{"formula": "monoclinic Nb-Ru-Co compound Nb4Ru5Co(1 1 0) slab", "sg": "No. 12", "case": "11.9 Å thin film", "xc": "r2SCAN meta-GGA", "mean distance to the nearest neighbour [Å]": 2.523, "distance between the film's outermost nuclei [Å]": 10.88, "shortest distance between two atoms [Å]": 2.364}
{"formula": "CrSeBr", "sg": "Pmmn", "xc": "r2SCAN+rVV10", "formation energy [eV/atom]": -1.04}